Simulation summary

Task: estimate the DFT (r2SCAN) result for zinc-blende GaP [F-43m] (carriers: electrons, per-atom: 0.1).
Answer: superconducting temperature with 0.1 electrons per atom in r2SCAN 2.1 K, superconducting temperature by anisotropic theory with 0.1 electrons per atom in r2SCAN 2.2 K, electron-phonon coupling λ with 0.1 electrons per atom in r2SCAN 0.54 and logarithmic mean energy of the phonons that couple with 0.1 electrons per atom in r2SCAN 13.7 meV

Q: What does DFT (r2SCAN) give for AgScSe2 [P3m1, no. 156] (carriers: electrons, per-atom: 0.1)?
A: The superconducting temperature with 0.1 electrons per atom in r2SCAN is 0.9 K, the superconducting temperature by anisotropic theory with 0.1 electrons per atom in r2SCAN is 1.1 K, the electron-phonon coupling λ with 0.1 electrons per atom in r2SCAN is 0.55 and the logarithmic mean energy of the phonons that couple with 0.1 electrons per atom in r2SCAN is 6.0 meV.